## a single Cu adatom on Cu(100) with a quarter monolayer of I
r2SCAN+rVV10 results
remark: not checked against measurements; the added element's arrangement is assumed
activation energy for adatom hopping along the easiest direction: 0.483 eV

## one Nb adatom on pseudomorphic 2 ML Nb/W(110)
DFT-PBEsol results
remark: not checked against measurements; functionals disagree on its spin; the added element's arrangement is assumed
activation energy for adatom hopping along the easiest direction: 0.157 eV

## isolated Mo adatom on Ru(0001) whose top layer contains Ga at a fraction of 1/4
r2SCAN+rVV10 results
remark: not checked against measurements; the slab's magnetism may be an artefact; the added element's arrangement is assumed
activation energy for adatom hopping along the easiest direction: 1.175 eV

## isolated Mo adatom on Co(0001) whose top layer contains Bi at a fraction of 1/4
r2SCAN+rVV10 results
remark: not checked against measurements; the adatom is metastable, as it's lower once it enters or rearranges the surface; the added element's arrangement is assumed
activation energy for adatom hopping along the easiest direction: 0.697 eV
E_a for exchange with a surface atom: 0.442 eV

## a single Ru adatom on Mo(110) with Cr in a quarter of its top layer
RPBE results
remark: not checked against measurements; the added element's arrangement is assumed
activation energy for adatom hopping along the easiest direction: 0.861 eV
E_a for exchange with a surface atom: 1.939 eV

## a single W adatom on Ta(110) with In in a quarter of its top layer
r2SCAN+rVV10 results
remark: not checked against measurements; a lower route may have been missed; probably depends on the cell's size; the added element's arrangement is assumed
activation energy for adatom hopping along the easiest direction: 1.650 eV

## one Cu adatom on pseudomorphic 2 ML Cu/Ir(111)
DFT-PBEsol results
remark: not checked against measurements; the added element's arrangement is assumed
activation energy for adatom hopping along the easiest direction: 0.046 eV
E_a for exchange with a surface atom: 0.426 eV

## isolated Cu adatom on the clean p(2×2) buckled-dimer Si(100) surface
HSE06//r2SCAN+rVV10 results
remark: the same calculation in r2SCAN+rVV10 missed its lab check on barriers; the adatom is metastable, as it's lower once it enters or rearranges the surface; it may sink or react before it hops
activation energy for adatom hopping along the easiest direction: 0.464 eV
hopping diffusion barrier E_hop along the next-easiest direction after the easiest: 0.956 eV